Formula, Symmetry, System, Theory, Remark, Result
orthorhombic Cu3In2, Cmce, -, DFT (PBEsol), -, E_f 0.03 eV atom⁻¹
cubic Zr6GeSb, Pm-3, -, MACE-MPA-0 (machine-learned potential), -, "polycrystalline longitudinal sound velocity 4.934 km s⁻¹; speed of sound (shear waves, polycrystal) 2.700 km s⁻¹; Debye characteristic temperature from elastic data 326.0 K"
trigonal Sr3Sc2HfO9, P-3m1, -, SevenNet-0 (machine-learned potential), -, E_f -3.01 eV atom⁻¹
hexagonal ZrMn6GaPb5, P-6m2, -, DFT-LDA, not the ground state, magnetic moment per atom 1.04 μB/atom
rhombohedral Pd2SiGe2, R3m, -, TASK, -, calculated VBM–CBM gap 0.00 eV
trigonal SrOsFeSe6, P-31m, -, r2SCAN meta-GGA, not the ground state, calculated VBM–CBM gap 0.00 eV
orthorhombic Ti3TaCo4Cu4, Pmm2, -, EAM (force field), -, volume per atom 13.2 Å³ per atom
tetragonal Tl2InBr4Cl, I4mm, -, PET-OMat-S (machine-learned potential), doubtful: it relaxed to a cell whose proportions differ from the given one's by over 8%, E_f -1.04 eV atom⁻¹
hexagonal TaCu5, P-62m, -, TPSS, -, mean density of states in a window of roughly ±0.2 eV centred on E_F 0.443 states/eV per atom
monoclinic NbWGaC, Pm, -, DFT-LDA, doubtful: it includes the strain energy of another functional's geometry, E_f -0.33 eV atom⁻¹
trigonal SrGaSiH, P3m1, "+2.4% biaxial strain in the (10-10) plane, other dimensions held", HSE06 hybrid DFT, without LO-TO splitting, highest-frequency Γ mode without LO–TO splitting 1120 cm⁻¹
triclinic Cr4Al11, P-1, -, DFT (PBEsol), doubtful: the cell's symmetry or starting geometry may have kept it from a lower structure, mean density of states in a window of roughly ±0.4 eV centred on E_F 0.573 states/eV per atom; spin polarization near the Fermi level -14.96 %; max. atomic spin moment m_s 1.451 μ_B